First-principles data

Mo_Te adjacent to V_Te in the same Te plane, free-standing 2H-MoTe2 single layer by HSE06 hybrid DFT (remark: the same atoms are lower as another defect; such sites, shapes and spins missed their lab check) → total spin moment, charge state +1 1 μ_B
monoclinic hafnium dioxide (space group P2_1/c, monoclinic), arsenic dopant on an oxygen site, As displaced from the 3-coordinated O site on relaxation, 1×10²⁰ defects per cm³ of charge -1, orientation average, excluding phonon scattering by free carriers by PBEsol (partly with r2SCAN force constants) + T-matrix and Boltzmann transport (remark: the same calculation in r2SCAN missed its lab check on dopants that give free carriers; the defect's scattering is probably a little low; the host's anharmonic force constants fit less well than usual) → 300 K lattice thermal conductivity with phonon MFPs boundary-limited to 20 nm 4.30 W m⁻¹ K⁻¹, 300 K lattice thermal conductivity with phonon MFPs boundary-limited to 100 nm 6.19 W m⁻¹ K⁻¹, 300 K lattice thermal conductivity with phonon MFPs boundary-limited to 1000 nm 8.42 W m⁻¹ K⁻¹
gaseous SnH3(iPr), name: trihydrido(isopropyl)tin by r2SCAN-D4//ωB97X-D3(BJ) (remark: not checked against measurements; the ion is at best metastable) → adiabatic electron affinity (EA_a) -0.33 eV, anion VDE 1.07 eV
bilayer of GaSe-type In2SSe (Se-In-In-S from the bottom) on InSe in AbbA BaaB stacking, stacking sequence read from the bottom up, capital letters denote anions, lattice-matched by strain by r2SCAN+rVV10 (remark: not checked against measurements) → distance from the top atomic plane of the lower layer to the bottom atomic plane of the upper layer 3.177 Å, electrostatic potential jump from the vacuum below to the vacuum above -174.4 mV, in-plane rigid-layer mode frequency 12.3 cm^-1, layer-breathing phonon frequency with the layers treated as rigid 24.1 cm^-1, net electron gain of the top layer from the bottom layer 0.12 ×10¹² cm⁻²
4-layer stack of InSe in AbbA BaaB AccA CaaC stacking, sites labeled bottom to top, uppercase for anions and lowercase for cations by HSE06 on r2SCAN+rVV10 geometries (remark: not checked against measurements) → difference in mean electrostatic potential at the atomic sites (layer 2 minus layer 1, counted from the bottom) 13.9 mV, difference in mean electrostatic potential at the atomic sites (layer 3 minus layer 2, counted from the bottom) 0.1 mV, difference in mean electrostatic potential at the atomic sites (layer 4 minus layer 3, counted from the bottom) -13.4 mV
aqueous oxidation of the Si-Si bond of Si(OSiH3)(SiH3)2-SiH3 (a cluster model of silicon under its native oxide) by H2O2, stepwise oxidation mechanism, 3 additional explicit waters, etchant concentration 1 mol/L by PBE0-D3(BJ)/SMD//B3LYP-D4 (remark: this method missed its lab check; the change with temperature is unreliable) → log10 of the reaction rate per bond in 1/s from the Eyring equation at 80 °C with 1 M etchant -2.7
amorphous In-Ga-Zn-O (In:Ga:Zn = 4:1:1), In atom (bonded to 5 O at 2.08 to 2.23 Å), defect-free quenched configuration #1 by r2SCAN with semicore states (remark: such values missed their lab check, which had only other elements; a learned potential made the glass) → C_Q (e²qQ/h) of ¹¹⁵In 293 MHz
F on O's site in amorphous In-Ga-Zn oxide (In:Ga:Zn = 4:2:3), at an O site originally bonded to Zn at 2.08 Å, In at 2.11 Å, In at 2.18 Å, In at 2.21 Å, Fermi level at the conduction band minimum, against ½F2 and ½O2 by r2SCAN meta-GGA (remark: a learned potential made the glass; not checked against measurements; one site in one model; in a larger cell the conduction band may take its electrons) → energy required to form the defect in charge state -1 0.85 eV
solution-phase equilibrium C3H3N2⁻ + [Pd(H2O)4]²⁺ ⇌ [Pd(C3H4N2)(OH)(H2O)2]⁺ + H2O (solvent: water), ligand, in any protonation state: imidazole by ωB97M-V/SMD//B3LYP-D4 with 12 explicit outer waters (remark: this method missed its lab check; the method's mean absolute error on like measurements is 1.8 log units; a structure keeps a stray imaginary mode) → log K for binding at 25 °C 22.6, ΔrG° at 25 °C -128.8 kJ/mol
Al2O3 (amorphous, 7.2 surface F per nm²) by PBEsol ΔSCF on r2SCAN+rVV10 geometries (remark: its lab check passed, but had no case like this; one small patch, and a learned potential made the glass; the surface is metastable, as it has a lower form; its calibration, in a metal, may not carry over) → EB(Al 2p3/2) (interior site ~5 Å deep, E_vac = 0, calibrated to one experimental line) 80.92 eV
Cl at the coincidence interface of Ru(0001) with Si-terminated 3C-SiC(111), one solute atom per 0.76 nm², matched at 4:3 surface cells, rotated by 30°, SiC strained by 1.4% and 1.4% by r2SCAN meta-GGA (remark: this method missed its lab check; an idealized interface, with no sites tried inside the SiC; includes a transfer of charge that parted faces wouldn't have) → Rice-Wang change in work of separation per solute atom, solute on the SiC fracture surface (negative if embrittling) -5.13 eV, solute-induced change in the work of separation per unit area, with the solute left on the SiC fracture surface -1.08 J/m²
2H-aluminium nitride, manganese dopant on an aluminum site by DD-RSH-CAM → Mn–N nearest-neighbour bond length for charge -1 2.07 Å, manganese displacement from the lattice site in the -1 charge state 0.00 Å
Ca3Ir4Ge4 (space group I-43m, cubic), crystal structure from r2SCAN by DFT (PBEsol) → vF (Fermi-surface average) 2.70 ×10⁵ m/s
gaseous Si(O)H(OH), name: hydrido(hydroxo)oxosilicon by binary-encounter-Bethe (BEB) theory on Hartree-Fock orbitals with an ωB97M-V threshold (remark: not checked against measurements) → maximum total EI cross section 6.35 Å², electron energy at which the ionization cross section peaks 85 eV
reaction RuO(dmbd)* → Ru(dmbd)* + O* on Ru(10-15), dmbd: 2,3-dimethylbutadiene by optB88-vdW//rev-vdW-DF2 (remark: this method puts whole depositions too far uphill) → reaction energy with each species adsorbed separately -0.47 eV
inverse perovskite Ca3TlN, crystal structure from r2SCAN by r2SCAN + spin-orbit coupling + Boltzmann transport with a constant relaxation time (remark: the same calculation in r2SCAN missed its lab check on Hall coefficients for a constant mean free path; the mean Hall coefficient's sign depends on the scattering that is assumed) → ordinary RH (295 K, B → 0) 5.04 ×10⁻¹⁰ m³/C
dried amorphous SiO2, with strained, exposed Si and 1.4 free OH per nm², surface O atom (bonded to Si, and to Al of the adsorbate; 1.8 Å below the adsorbate-free surface's top heavy atom) beside reacted AlMe2(OiPr) (inserted into a surface Si-O bond), coverage 0.69 per nm² by r2SCAN+rVV10 (remark: one small patch, and a learned potential made the glass; the surface is metastable, as it has a lower form; other products may be lower) → d(O–Si) 1.59 Å, interatomic distance of the O-Al bond (substrate to adsorbate) 1.74 Å
amorphous In-Ga-Zn-O (In:Ga:Zn = 2:2:1), Ga atom (bonded to 5 O at 1.84 to 2.24 Å), defect-free quenched configuration #6 by HSE06 on r2SCAN geometries (remark: such values missed their lab check; a learned potential made the glass) → ⁷¹Ga QCC (C_Q) 17.0 MHz
clean W(110), reaction [C4H10O3P]* + MoCl5 → Cl* + [C4H10O3P]MoCl4* at a full inhibitor layer of butylphosphonic acid (bound by BuPO3H2 → PC4H10O3* + ½ H2; 5.4 per nm²), less one molecule per cell,, 1.48 nm² surface unit cell, gas-phase pressure of 10 Pa by transition-state theory on rev-vdW-DF2//r2SCAN+rVV10 (remark: not checked against measurements; from a constrained structure, not a true saddle; the adsorbed precursor is ionized, so this holds only at about one per cell; the reference layer relaxed to a lower form; the top may be a constrained point on the way into the layer; with estimated vibrations) → Arrhenius activation energy Ea with the adsorbed state as initial state, T = 400 °C 0.54 eV, log10 of the first-order rate constant for reaction of the adsorbed species, in s⁻¹, at 400 °C 7.3, log10(r_fwd / s⁻¹) per site at 400 °C, reverse reaction neglected 4.1
amorphous In-Ga-Zn-O (In:Ga:Zn = 3:2:1), O atom (neighbours Ga at 1.90 Å (which has 4 O), In at 2.14 Å (5 O), In at 2.19 Å (6 O); 3.43 Å from the defect) at an O vacancy (charge +1; the missing O was bonded to 1 In, 1 Ga and 2 Zn; nearest metals Ga at 1.9 Å, Zn at 2.2 Å, Zn at 2.2 Å, In at 2.4 Å and In at 3.5 Å) by LAK on r2SCAN geometries (remark: a learned potential made the glass; it may ionize in a larger cell; this form is never the stable one in HSE06) → local s spin magnetization inside the PAW sphere 0.008 electrons, p-projected spin density integrated over the atomic PAW sphere 0.076 electrons
amorphous HfO2/amorphous SiO2 heterostructure, O vacancy (charge +2; 3.1 Å into the amorphous SiO2 from the interface; nearest its centre are O at 1.3 Å, O at 2.0 Å and Si at 2.2 Å) in a stack by PBEsol on HSE06 geometries (remark: atoms' shifts narrowly missed their lab check; one small model of the interface; includes a wider rearrangement of the stack) → defect-induced initial-state ΔEB(O 1s) for one atom at a distance of 3.5 Å from the defect center 1.59 eV, defect-induced initial-state ΔEB(Si 2p) for one atom at a distance of 3.5 Å from the defect center 0.85 eV, defect-induced initial-state ΔEB(O 1s) for one atom at a distance of 3.6 Å from the defect center 0.56 eV, defect-induced O 1s XPS binding energy shift in the initial-state approximation for the one atom of the lower-valued of 2 types located 3.7 Å from the center of the defect 0.36 eV, defect-induced ΔEB(O 1s) (initial state, one atom 3.7 Å from the defect center, higher of 2 distinct values there) 0.70 eV
Σ3 [1-10]((7 7 -11)/(-5 -5 13)) asymmetric tilt GB of fcc Rh by r2SCAN meta-GGA → r_max of interstitial sites (site centre to nearest nucleus) 2.05 Å
first transition state in the aqueous cleavage of the B-O bond of [B(OH)2F-OSiH3]⁻ (a cluster model of borosilicate glass) by water, 3 further explicit waters, in pure water, dissociative path; at this point: B-O breaks by B3LYP-D4/C-PCM → B-O bond distance (bond to the leaving group) 2.314 Å, magnitude of the imaginary frequency ν‡ 138 cm^-1
amorphous In-Ga-Zn-O (In:Ga:Zn = 2:1:2), Ga atom (with a share of the trapped electrons; neighbours O at 1.91, 1.96 and 1.99 Å; nearest metal Ga at 2.54 Å; 1.62 Å from the defect) at an O vacancy (charge 0; the missing O was bonded to 1 In and 2 Ga; nearest metals Ga at 1.6 Å, Ga at 1.6 Å, In at 2.7 Å, Ga at 3.2 Å and Zn at 3.3 Å) by HSE06 on r2SCAN geometries (remark: such values missed their lab check; a learned potential made the glass) → ⁷¹Ga QCC (C_Q) 21.7 MHz, asymmetry ηQ of the quadrupole coupling tensor 0.74